Formula  Symmetry  System  Method  Remark  Result
HoAu₂(001) surface  I4/mmm  thickness t = 9.0 Å  GGA-PBEsol  -  film thickness measured between the outermost atomic centers 7.487 Å; minimum interatomic distance 2.959 Å
TaMn₄Al₃(110) surface  P4/mmm  thickness t = 4.2 Å  PBEsol+DMFT  -  maximum long-time d-shell magnetic moment in the paramagnetic phase 3.399 μB; maximum equal-time d-shell moment 3.571 μB
Rb₂CdF₂Cl₂(100) surface  I4/mmm  thickness t = 11.4 Å  HISS  -  electron affinity 1.74 eV
Cs₂KMoF₆  Fm-3m  neutral cesium vacancy (V_Cs), 30 atoms/cell  GGA-PBEsol  -  total spin magnetic moment of the cell 8 μB; highest spin moment of any atom 1.771 μB
Sc₃C₂Sb  P6₃/mmc  hafnium at the scandium position (Hf_Sc) (3-fold site), 1/18 substitution  r²SCAN+D3(BJ)-ATM  doubtful: the cells may differ in a second way, such as a distortion that only some of them made, so their differences needn't come from the stated change  DOS near EF (about ±0.4 eV) 0.373 states/eV per atom
SrIn₂SnO₆  R3  gallium at the tin position (Ga_Sn), 1/4 substitution  SevenNet-0 (machine-learned potential)  -  substitution energy E_sub 1.02 eV
Bi₆Cu₂SiGeSe₁₄  P3  -  PBEsol+D3(BJ)  doubtful: it includes the strain energy of another functional's geometry  alloy formation enthalpy from the P63 parent compounds Bi₃CuSiSe₇ and Bi₃CuGeSe₇ 0.562 meV per atom
CrCo₅Al₄(110) surface  P4/mmm  thickness t = 8.0 Å  r²SCAN  -  net magnetization 0.47 μB/atom